{"formula": "a single Ru adatom on Cu(100) under 1.5% of biaxial tension", "xc": "r²SCAN+rVV10", "remark": "not checked against measurements", "E_d (hopping, easiest direction) [eV]": 0.767, "adatom–substrate atom exchange barrier [eV]": 0.618}
{"formula": "single molybdenum adatom on molybdenum (110) with zinc on a quarter of the top-layer lattice sites", "xc": "GGA-PBEsol", "remark": "not checked against measurements; the added element's arrangement is assumed", "E_d (hopping, easiest direction) [eV]": 1.439, "adatom–substrate atom exchange barrier [eV]": 1.078}
{"formula": "single Mo adatom on Co(1 ML, pseudomorphic)/Ru(0001)", "xc": "r²SCAN+rVV10", "remark": "not checked against measurements; a lower route may have been missed; the adatom is metastable, as it's lower once it enters or rearranges the surface; it may sink or react before it hops; it's partly embedded in the top layer; the program warned about an electronic state; the added element's arrangement is assumed", "E_d (hopping, easiest direction) [eV]": 0.892, "adatom–substrate atom exchange barrier [eV]": 0.662}
{"formula": "isolated Ir atom on 2×1-reconstructed Si(100) with each dimer atom capped by one Cl", "xc": "r²SCAN+rVV10", "remark": "this method missed its lab check on barriers; the adatom is metastable, as it's lower once it enters or rearranges the surface; it may sink or react before it hops; it lies within the top layers, so is no ordinary adatom; the saddle lies beneath the surface", "E_d (hopping, easiest direction) [eV]": 1.262}
{"formula": "a single Cl adatom on bare α-Al2O3(0001)", "xc": "HSE06//r²SCAN+rVV10", "remark": "the same calculation in r2SCAN+rVV10 missed its lab check on barriers", "E_d (hopping, easiest direction) [eV]": 0.604}
{"formula": "a single Ta adatom on W(110)", "xc": "GGA-PBEsol", "remark": "the same calculation in r2SCAN+rVV10 missed its lab check on barriers", "E_d (hopping, easiest direction) [eV]": 0.750}
{"formula": "a single Cu adatom on two layers of pseudomorphic Cu on Rh(111)", "xc": "GGA-PBEsol", "remark": "not checked against measurements; the added element's arrangement is assumed", "E_d (hopping, easiest direction) [eV]": 0.055}
{"formula": "single Co adatom on Co(0001) with 3% in-plane biaxial tension", "xc": "r²SCAN+rVV10", "remark": "not checked against measurements", "E_d (hopping, easiest direction) [eV]": 0.056}
{"formula": "a single Ru adatom on Ta(110) with Au in a quarter of its top layer", "xc": "GGA-PBEsol", "remark": "not checked against measurements; the added element's arrangement is assumed", "E_d (hopping, easiest direction) [eV]": 1.278, "adatom–substrate atom exchange barrier [eV]": 0.837}
{"formula": "a single W adatom on monolayer MoS2", "xc": "r²SCAN+rVV10", "remark": "this method missed its lab check on barriers; the adatom is metastable, as it's lower once it enters or rearranges the surface; it may sink or react before it hops; assumes that the spin changes freely along the path", "E_d (hopping, easiest direction) [eV]": 0.490}
{"formula": "isolated Mo adatom on graphene", "xc": "r²SCAN+rVV10", "remark": "this method missed its lab check on barriers; functionals disagree on its spin", "E_d (hopping, easiest direction) [eV]": 0.009}
{"formula": "a single Au adatom on Ir(111)", "xc": "GGA-PBEsol", "remark": "the same calculation in r2SCAN+rVV10 missed its lab check on barriers", "E_d (hopping, easiest direction) [eV]": 0.174}
{"formula": "a single Ta adatom on bare tetragonal W2N(001), of the β-Mo2N type", "xc": "RPBE", "remark": "the same calculation in r2SCAN+rVV10 missed its lab check on barriers; the adatom is metastable, as it's lower once it enters or rearranges the surface; it may sink or react before it hops; the surface is metastable, as it has a lower form", "E_d (hopping, easiest direction) [eV]": 1.134}
{"formula": "single Zn atom adsorbed on clean GaN(10-10)", "xc": "GGA-PBEsol", "remark": "the same calculation in r2SCAN+rVV10 missed its lab check on barriers", "E_d (hopping, easiest direction) [eV]": 0.594, "second-lowest directional hopping barrier for surface diffusion [eV]": 0.875}